Calculated properties

| Compound | Case | Functional | Remark | Initial-state Ga 1s core-level binding energy shift relative to the Ga average in the defect-free film [eV] | Initial-state Ga 1s core-level binding energy shift relative to the same atom in the defect-free structure [eV] |
|---|---|---|---|---|---|
| amorphous gallium zinc oxide with an atomic Ga:Zn ratio of 5:1 | Ga atom (bonded to 5 O; 2.05 Å from the defect) at an O vacancy (charge 0; the missing O was bonded to 3 Ga and 1 Zn; nearest metals Ga at 1.6 Å, Ga at 1.8 Å, Ga at 2.1 Å, Zn at 2.7 Å and Ga at 3.5 Å) | r2SCAN | not checked against measurements; a learned potential made the glass; with the core hole its sign may differ | 0.37 | 0.30 |